We ran GGA-PBEsol on Ag2ScBSe4 (I-4, #82) (remark: without LO-TO splitting) and found that its top zone-centre optical mode is 548 1/cm. We ran PBEsol+DMFT on CaNiPt2Al2 (Cmmm, #65) and found that its calculated band-gap energy is 0.00 eV. When K2Li2PbO4 (C2/m, #12) is calculated with MACE-MPA-0 (machine-learned potential), the Hill shear modulus is 26.04 GPa, the E_VRH is 68.02 GPa, the ν (Hill average) is 0.306, the polycrystalline P-wave velocity is 4.453 km/s, the polycrystalline transverse sound velocity is 2.354 km/s and the θD from elastic constants is 323.0 K. When tin telluride (SnTe) (R-3m, #166) (+1.5% equibiaxial strain in (0001), other strain components zero) is calculated with rVV10, the energy relative to the unstrained structure is 3.986 meV per atom and the mean in-plane stress σ∥ (positive = tensile) is 1.179 GPa. When MoAs2 (Pa-3) is calculated with vdW-DF-C09, the magnetic moment is 0.68 μB per atom. We ran HSE06+D3 on AlBr2I (P-1, #2) (P = 6 GPa) and found that its volume is 26.4 Å^3/atom. We ran r²SCAN on InGa2B2As5 (R3m, #160) (P = 6 GPa) and found that its volume strain εV is -6.336 %. When Nb5Fe (P4/mmm, #123) (+0.8% equibiaxial strain in (001)) is calculated with GGA-PBEsol, the lowest ω_opt(Γ) (< 0 if imaginary) is 62.55 1/cm.